Relaxed structures from a DFT study of Cd on Zn's site at the perfect screw dislocation in ZnTe (F-43m)

They can include metastable forms and reference structures, such as a clean host or a free molecule. Learned potentials proposed many of the starting structures, and made any amorphous part.

The defect in the dipole's cell (CdTe288Zn287, charge -2), relaxed in r2SCAN:
576
Lattice="22.9788 -21.1906 2.1604 22.2197 21.1906 -2.162 0 0 17.2967" pbc="T T T"
Zn 32.446 11.044 -1.057
Te 14.892 10.087 -0.855
Te 29.929 10.212 -0.84
Zn 14.91 7.439 -0.742
Zn 17.393 10.97 -0.686
Te 17.385 13.614 -0.679
Zn 27.392 14.6 -0.693
Te 19.936 6.577 -0.557
Te 27.445 6.664 -0.613
Te 22.414 10.139 -0.607
Zn 24.909 11.044 -0.649
Te 24.898 13.698 -0.595
Zn 19.872 14.519 -0.574
Zn 22.429 7.487 -0.532
Zn 19.97 3.928 -0.361
Te 19.848 17.164 -0.429
Zn 22.323 18.084 -0.395
Te 24.998 3.102 -0.303
Te 22.236 20.727 -0.109
Te 22.65 -0.46 0.081
Zn 17.663 0.376 0.068
Zn 25.128 0.467 0.094
Te 15.214 -0.551 0.157
Te 30.016 -0.403 0.179
Zn 22.72 -3.103 0.349
Te 6.105 3.161 0.328
Te 27.757 -3.926 0.467
Zn 38.732 3.864 0.461
Zn 15.231 -3.169 0.555
Zn 30.283 -3.055 0.608
Zn 8.555 4.108 0.633
Te 36.254 2.965 0.69
Te 8.593 6.729 0.763
Te 32.817 -7.477 0.886
Zn 12.741 -6.668 0.948
Te 12.74 -4.034 0.959
Zn 33.724 7.492 0.959
Te 11.113 10.152 1.036
Zn 11.126 7.506 1.135
Te 33.712 10.152 1.065
Te 10.22 -7.489 1.226
Zn 35.331 -6.627 1.179
Te 35.316 -3.996 1.181
Te 31.193 6.738 1.288
Zn 13.628 10.998 1.269
Zn 28.669 11.09 1.348
Te 13.692 2.949 1.419
Zn 31.207 4.109 1.436
Te 28.667 13.743 1.438
Zn 7.661 -3.081 1.527
Te 16.166 6.533 1.457
Te 18.654 10.091 1.49
Te 26.174 10.186 1.502
Zn 16.116 14.505 1.468
Te 5.148 -3.935 1.643
Zn 37.811 -3.155 1.567
Zn 16.181 3.871 1.648
Te 23.693 6.627 1.64
Zn 18.663 7.44 1.58
Zn 26.189 7.53 1.556
Zn 21.148 10.999 1.552
Te 21.139 13.65 1.583
Zn 23.628 14.559 1.583
Te 23.6 17.21 1.739
Te 21.251 3.058 1.836
Te 28.735 3.16 1.764
Zn 23.736 3.977 1.837
Te 37.784 -0.543 1.95
Te 7.424 -0.408 1.953
Zn 40.223 0.382 2.055
Zn 2.468 0.476 2.058
Zn 13.825 0.319 2.219
Zn 21.385 0.422 2.207
Te 18.922 -0.507 2.254
Te 26.405 -0.404 2.295
Te 21.608 -18.129 2.434
Zn 24.076 -17.199 2.43
Zn 28.895 0.555 2.365
Zn 9.687 0.699 2.433
Te 23.991 -3.97 2.534
Zn 18.973 -3.149 2.539
Zn 4.833 4.048 2.503
Te 24.056 -14.555 2.619
Zn 26.485 -3.048 2.594
Te 40.064 3.008 2.557
Zn 19.015 -13.751 2.69
Zn 26.539 -13.634 2.687
Te 26.544 -10.992 2.749
Zn 21.513 -10.183 2.714
Te 21.516 -7.534 2.69
Zn 24.008 -6.616 2.681
Te 16.494 -4.059 2.709
Te 16.529 -14.656 2.813
Te 19.024 -11.096 2.785
Te 29.044 -7.44 2.821
Zn 16.5 -6.699 2.816
Te 31.574 -3.895 2.844
Te 9.867 3.259 2.826
Zn 29.04 -10.08 2.888
Zn 14.004 -10.207 3.007
Zn 31.555 -6.537 2.998
Zn 34.897 3.936 3.02
Te 14.001 -7.561 3.076
Te 34.987 6.598 3.071
Zn 11.5 -3.086 3.153
Zn 34.113 -2.985 3.325
Te 34.091 -0.409 3.255
Zn 32.448 11.049 3.273
Te 36.596 -7.553 3.371
Zn 8.961 -6.578 3.435
Te 11.642 -0.494 3.434
Te 12.393 6.584 3.354
Te 32.443 3.121 3.494
Zn 12.443 3.933 3.466
Zn 29.927 7.586 3.482
Te 14.891 10.087 3.461
Te 29.926 10.232 3.489
Te 8.97 -3.916 3.615
Zn 14.91 7.44 3.578
Zn 17.391 10.972 3.633
Te 17.384 13.616 3.637
Zn 27.392 14.601 3.63
Te 39.075 -4.05 3.744
Te 27.442 6.672 3.718
Te 22.414 10.14 3.716
Zn 24.909 11.046 3.675
Te 24.898 13.7 3.728
Zn 19.872 14.521 3.747
Zn 3.863 -3.069 3.847
Te 19.935 6.578 3.765
Zn 22.428 7.488 3.791
Zn 41.55 -3.145 3.903
Te 17.487 3.004 3.873
Zn 27.482 4.017 3.935
Te 19.848 17.166 3.888
Zn 22.324 18.083 3.925
Te 24.994 3.106 4.024
Zn 19.97 3.929 3.96
Te 41.487 -0.506 4.196
Te 3.73 -0.422 4.178
Zn 36.393 0.293 4.184
Zn 43.94 0.424 4.241
Zn 6.166 0.545 4.172
Te 22.236 20.727 4.205
Te 22.644 -0.461 4.397
Zn 17.663 0.377 4.39
Zn 25.118 0.469 4.408
Te 15.214 -0.55 4.48
Te 25.349 -18.079 4.568
Zn 20.313 -17.259 4.633
Te 30.137 -0.375 4.587
Te 20.236 -4.022 4.712
Zn 22.72 -3.102 4.672
Te 6.104 3.16 4.651
Te 20.298 -14.61 4.827
Zn 22.78 -13.694 4.793
Zn 20.252 -6.667 4.849
Te 27.747 -3.934 4.795
Zn 38.736 3.872 4.786
Te 27.808 -14.506 4.851
Te 22.781 -11.047 4.872
Zn 25.271 -10.131 4.902
Te 25.271 -7.487 4.859
Zn 15.232 -3.168 4.879
Zn 30.247 -3.003 4.918
Zn 15.269 -13.754 5.017
Zn 17.761 -10.22 4.965
Te 17.763 -7.573 4.966
Zn 27.767 -6.573 4.953
Te 36.274 2.948 4.996
Zn 8.554 4.106 4.957
Zn 30.294 -13.598 5.06
Te 15.266 -11.097 5.136
Te 30.304 -10.964 5.076
Te 8.591 6.726 5.087
Te 32.816 -7.482 5.207
Zn 32.823 -10.124 5.314
Zn 12.743 -6.665 5.274
Te 12.74 -4.032 5.284
Zn 33.72 7.497 5.287
Te 11.112 10.147 5.36
Te 33.713 10.156 5.394
Zn 35.336 -6.654 5.504
Te 35.335 -4.028 5.508
Cd 32.739 0.587 5.545
Zn 11.125 7.502 5.459
Te 10.221 -7.484 5.552
Te 31.19 6.745 5.613
Zn 13.632 10.98 5.593
Te 13.691 2.949 5.742
Zn 31.244 4.112 5.662
Zn 28.665 11.099 5.678
Te 16.165 6.535 5.78
Te 18.652 10.093 5.811
Te 26.171 10.191 5.828
Te 28.665 13.751 5.765
Zn 16.12 14.493 5.79
Zn 37.81 -3.157 5.912
Zn 7.661 -3.08 5.851
Zn 18.662 7.441 5.903
Zn 26.184 7.536 5.883
Zn 21.147 11.001 5.875
Te 21.137 13.651 5.905
Zn 23.627 14.56 5.906
Te 5.148 -3.933 5.966
Zn 16.181 3.873 5.971
Te 23.69 6.629 5.964
Te 28.753 3.145 6.089
Te 23.598 17.211 6.062
Te 21.245 3.058 6.159
Zn 23.729 3.978 6.162
Te 37.764 -0.539 6.288
Te 7.423 -0.409 6.277
Zn 40.21 0.381 6.385
Zn 2.468 0.475 6.378
Zn 13.824 0.319 6.542
Zn 21.383 0.422 6.526
Te 18.919 -0.507 6.576
Te 26.351 -0.417 6.619
Zn 28.832 0.495 6.661
Te 21.604 -18.13 6.758
Zn 24.073 -17.202 6.754
Zn 9.686 0.698 6.757
Zn 4.832 4.045 6.827
Te 24.053 -14.559 6.943
Te 23.98 -3.978 6.859
Zn 18.971 -3.149 6.862
Zn 26.473 -3.054 6.917
Te 40.064 3.008 6.882
Zn 19.016 -13.75 7.016
Zn 26.536 -13.639 7.011
Zn 21.511 -10.186 7.039
Te 21.512 -7.538 7.014
Zn 24.002 -6.622 7.006
Te 16.493 -4.06 7.033
Te 16.53 -14.652 7.14
Te 19.023 -11.097 7.109
Te 26.539 -10.997 7.073
Te 29.037 -7.451 7.145
Zn 16.501 -6.699 7.14
Zn 29.035 -10.088 7.213
Te 31.546 -3.925 7.157
Te 9.867 3.258 7.15
Zn 14.005 -10.207 7.333
Zn 31.548 -6.562 7.322
Zn 34.934 3.873 7.268
Te 14.002 -7.56 7.401
Te 34.972 6.553 7.389
Zn 11.501 -3.084 7.478
Zn 34.083 -3.148 7.649
Zn 32.446 11.049 7.599
Te 36.604 -7.575 7.695
Te 32.465 3.003 7.721
Te 12.393 6.583 7.679
Zn 8.961 -6.576 7.761
Te 34.109 -0.559 7.831
Te 11.642 -0.493 7.759
Zn 12.443 3.932 7.791
Zn 29.92 7.59 7.798
Te 14.891 10.083 7.79
Te 29.924 10.234 7.813
Te 8.97 -3.915 7.941
Zn 14.911 7.436 7.904
Te 27.438 6.67 8.039
Te 22.412 10.142 8.041
Zn 17.392 10.968 7.958
Zn 24.906 11.048 8.001
Te 17.385 13.612 7.963
Zn 27.391 14.602 7.959
Te 39.091 -4.062 8.067
Te 19.933 6.578 8.089
Zn 22.426 7.489 8.115
Te 24.896 13.701 8.053
Zn 19.872 14.519 8.072
Zn 3.863 -3.07 8.171
Zn 41.562 -3.146 8.226
Te 17.485 3.004 8.197
Zn 27.482 4.011 8.231
Te 19.851 17.165 8.215
Te 24.99 3.106 8.344
Zn 19.967 3.928 8.284
Zn 22.326 18.084 8.251
Te 41.505 -0.507 8.509
Te 3.728 -0.422 8.501
Zn 36.466 0.312 8.55
Zn 6.164 0.544 8.496
Te 22.237 20.728 8.53
Zn 43.954 0.425 8.558
Te 22.625 -0.464 8.724
Zn 17.66 0.377 8.712
Zn 25.092 0.469 8.731
Te 15.212 -0.551 8.804
Te 25.348 -18.081 8.891
Te 30.184 -0.364 8.867
Zn 20.314 -17.261 8.959
Te 20.229 -4.027 9.037
Zn 22.713 -3.107 8.995
Te 6.103 3.159 8.975
Zn 22.779 -13.696 9.118
Te 27.75 -3.933 9.113
Zn 38.734 3.861 9.109
Te 20.297 -14.612 9.153
Te 27.806 -14.509 9.175
Te 22.779 -11.049 9.196
Zn 25.269 -10.133 9.226
Te 25.269 -7.49 9.182
Zn 20.247 -6.673 9.174
Zn 15.231 -3.169 9.204
Zn 30.25 -2.982 9.232
Zn 15.25 -13.773 9.342
Zn 17.754 -10.229 9.289
Te 17.758 -7.58 9.291
Zn 27.765 -6.571 9.276
Te 36.265 2.938 9.312
Zn 8.554 4.104 9.282
Zn 30.293 -13.603 9.384
Te 30.302 -10.97 9.4
Te 8.591 6.725 9.412
Te 15.259 -11.112 9.461
Te 32.818 -7.495 9.532
Zn 32.821 -10.134 9.639
Zn 12.742 -6.667 9.599
Te 12.74 -4.033 9.609
Zn 33.712 7.476 9.598
Zn 32.638 0.695 9.744
Te 11.113 10.144 9.686
Te 33.71 10.139 9.714
Zn 35.348 -6.696 9.835
Te 35.352 -4.08 9.842
Zn 11.125 7.499 9.785
Te 10.22 -7.485 9.878
Zn 31.237 4.052 9.918
Te 31.187 6.711 9.912
Zn 13.633 10.972 9.926
Zn 28.666 11.093 10.005
Te 13.691 2.949 10.068
Te 16.165 6.534 10.108
Te 18.652 10.091 10.138
Te 28.665 13.745 10.091
Zn 16.124 14.485 10.119
Zn 37.824 -3.174 10.228
Zn 7.661 -3.08 10.176
Zn 18.662 7.439 10.229
Zn 26.183 7.534 10.202
Te 26.17 10.19 10.153
Zn 21.146 10.999 10.201
Te 21.137 13.65 10.231
Zn 23.626 14.56 10.232
Te 5.147 -3.933 10.292
Zn 16.181 3.872 10.297
Te 23.688 6.629 10.288
Te 28.739 3.131 10.397
Te 23.599 17.211 10.388
Te 21.244 3.058 10.483
Zn 23.728 3.979 10.48
Te 37.841 -0.561 10.621
Te 7.423 -0.408 10.601
Zn 40.266 0.377 10.714
Zn 2.47 0.475 10.703
Te 18.911 -0.51 10.902
Te 26.352 -0.425 10.926
Zn 13.826 0.319 10.868
Zn 21.371 0.422 10.851
Zn 28.834 0.483 10.908
Te 21.607 -18.131 11.083
Zn 24.075 -17.202 11.079
Zn 9.687 0.698 11.082
Te 23.976 -3.983 11.181
Zn 18.968 -3.152 11.187
Zn 26.468 -3.062 11.229
Te 40.068 3.004 11.206
Zn 4.833 4.046 11.152
Te 24.054 -14.559 11.268
Zn 19.01 -13.755 11.339
Zn 26.536 -13.639 11.336
Te 21.509 -7.542 11.338
Zn 23.999 -6.626 11.328
Te 19.018 -11.102 11.434
Te 26.539 -10.998 11.397
Zn 21.507 -10.19 11.363
Te 16.49 -4.064 11.358
Te 16.524 -14.662 11.463
Zn 29.035 -10.09 11.536
Te 29.038 -7.452 11.466
Zn 16.497 -6.704 11.465
Te 31.549 -3.928 11.472
Te 9.867 3.258 11.475
Zn 31.55 -6.565 11.642
Zn 34.939 3.863 11.587
Zn 14 -10.215 11.655
Te 13.999 -7.567 11.725
Te 34.965 6.542 11.708
Zn 11.5 -3.086 11.803
Te 34.223 -0.554 11.773
Zn 32.446 11.041 11.917
Te 36.608 -7.584 12.034
Zn 34.077 -3.143 11.954
Te 32.454 3.004 12.028
Te 12.393 6.583 12.005
Zn 8.959 -6.577 12.086
Te 11.642 -0.494 12.083
Zn 12.443 3.932 12.117
Zn 29.932 7.564 12.108
Te 14.891 10.082 12.123
Te 29.928 10.212 12.135
Zn 14.911 7.436 12.232
Te 8.969 -3.916 12.265
Zn 17.393 10.965 12.286
Zn 24.907 11.046 12.326
Te 17.387 13.608 12.292
Zn 27.391 14.601 12.283
Te 39.094 -4.07 12.396
Te 19.934 6.578 12.416
Te 27.441 6.664 12.358
Zn 22.427 7.488 12.441
Te 22.412 10.14 12.366
Te 24.896 13.7 12.378
Zn 19.874 14.517 12.399
Zn 3.863 -3.069 12.497
Te 17.487 3.003 12.524
Zn 27.476 4.006 12.536
Te 19.852 17.162 12.543
Zn 41.564 -3.15 12.554
Zn 19.969 3.928 12.611
Zn 22.327 18.083 12.577
Te 24.986 3.104 12.665
Te 3.73 -0.421 12.827
Zn 6.165 0.545 12.82
Te 41.52 -0.51 12.851
Zn 36.463 0.282 12.864
Zn 43.966 0.426 12.891
Te 22.244 20.727 12.862
Te 22.623 -0.466 13.044
Zn 17.662 0.376 13.043
Zn 25.089 0.467 13.033
Te 15.213 -0.551 13.131
Te 25.349 -18.08 13.216
Te 30.138 -0.392 13.158
Zn 20.315 -17.26 13.283
Zn 22.713 -3.109 13.319
Te 6.105 3.16 13.3
Zn 22.779 -13.695 13.442
Te 20.23 -4.029 13.362
Te 27.747 -3.937 13.433
Zn 38.732 3.857 13.432
Te 20.297 -14.611 13.476
Te 27.807 -14.507 13.499
Te 22.779 -11.048 13.52
Zn 25.27 -10.133 13.55
Te 25.269 -7.49 13.506
Zn 20.245 -6.674 13.498
Zn 15.23 -3.17 13.529
Zn 32.633 0.605 13.475
Zn 17.75 -10.232 13.613
Te 17.757 -7.583 13.615
Zn 27.767 -6.577 13.598
Zn 30.25 -3.016 13.552
Te 36.259 2.928 13.634
Zn 8.555 4.106 13.606
Zn 15.246 -13.779 13.664
Zn 30.294 -13.6 13.709
Te 30.303 -10.966 13.724
Te 8.592 6.727 13.736
Te 15.255 -11.118 13.784
Te 32.819 -7.489 13.856
Zn 12.74 -6.67 13.922
Te 12.739 -4.035 13.933
Zn 33.714 7.475 13.918
Zn 32.823 -10.13 13.963
Te 11.112 10.15 14.011
Te 33.708 10.137 14.036
Zn 11.126 7.504 14.109
Te 10.219 -7.491 14.2
Zn 35.343 -6.676 14.16
Te 35.345 -4.053 14.154
Zn 31.218 4.038 14.185
Te 31.191 6.696 14.239
Zn 13.629 10.988 14.251
Zn 28.67 11.085 14.323
Te 13.692 2.948 14.393
Te 16.166 6.533 14.433
Te 28.666 13.74 14.413
Zn 16.123 14.488 14.444
Zn 7.66 -3.08 14.5
Zn 26.188 7.529 14.524
Te 18.654 10.091 14.465
Te 26.173 10.185 14.475
Zn 21.147 10.999 14.526
Te 5.147 -3.934 14.618
Zn 37.827 -3.173 14.551
Zn 16.181 3.871 14.622
Te 23.693 6.625 14.613
Zn 18.663 7.439 14.555
Te 21.138 13.649 14.557
Zn 23.627 14.559 14.557
Te 28.738 3.134 14.711
Te 23.599 17.21 14.714
Te 21.248 3.056 14.81
Zn 23.732 3.974 14.808
Te 7.422 -0.408 14.926
Te 37.826 -0.56 14.955
Zn 40.257 0.38 15.041
Zn 2.475 0.477 15.03
Te 18.922 -0.509 15.23
Te 26.331 -0.428 15.239
Zn 13.824 0.318 15.193
Zn 21.387 0.42 15.184
Zn 28.788 0.498 15.194
Te 21.61 -18.13 15.407
Zn 24.077 -17.199 15.403
Zn 9.686 0.698 15.407
Te 23.98 -3.981 15.507
Zn 18.971 -3.151 15.512
Te 40.065 3.006 15.531
Zn 4.834 4.049 15.476
Te 24.056 -14.556 15.592
Zn 26.475 -3.067 15.555
Zn 19.01 -13.756 15.662
Zn 26.538 -13.636 15.66
Te 26.542 -10.993 15.721
Zn 21.508 -10.189 15.687
Te 21.511 -7.54 15.663
Zn 24.002 -6.625 15.653
Te 16.492 -4.063 15.682
Te 16.523 -14.664 15.785
Te 19.019 -11.102 15.758
Te 29.042 -7.444 15.791
Zn 16.498 -6.703 15.788
Te 31.554 -3.915 15.794
Te 9.867 3.259 15.799
Zn 29.038 -10.084 15.861
Zn 35.011 3.899 15.909
Zn 13.999 -10.216 15.977
Te 13.999 -7.568 16.049
Zn 31.557 -6.56 15.969
Te 34.207 -0.482 15.987
Te 34.979 6.573 16.033
Zn 11.499 -3.087 16.126
Zn 34.072 -3.087 16.26
Te 12.393 6.584 16.328
Te 36.601 -7.564 16.36
Zn 8.959 -6.58 16.408
Te 11.641 -0.495 16.407
Te 32.438 3.271 16.44
Zn 12.443 3.933 16.44
Zn 29.935 7.56 16.434
Te 8.969 -3.918 16.588
Te 39.09 -4.068 16.721
Zn 3.862 -3.068 16.821
Te 17.488 3.003 16.847
Zn 41.561 -3.149 16.878
Zn 27.486 4.01 16.868
Zn 32.243 0.749 16.964
Zn 6.165 0.546 17.146
Te 41.514 -0.51 17.175
Te 3.73 -0.421 17.154
Zn 36.42 0.373 17.177
Zn 43.96 0.426 17.216
Te 25.351 -18.079 17.54
Zn 20.315 -17.259 17.606
Te 20.236 -4.023 17.686
Te 20.298 -14.61 17.799
Te 27.809 -14.504 17.823
Zn 22.781 -13.692 17.766
Te 22.783 -11.045 17.844
Te 25.275 -7.483 17.831
Zn 20.25 -6.669 17.823
Zn 17.757 -10.225 17.937
Zn 25.273 -10.128 17.874
Te 17.761 -7.576 17.939
Zn 27.773 -6.569 17.925
Zn 15.262 -13.763 17.988
Zn 30.296 -13.596 18.033
Te 30.305 -10.962 18.048
Te 15.261 -11.105 18.108
Zn 32.824 -10.121 18.288
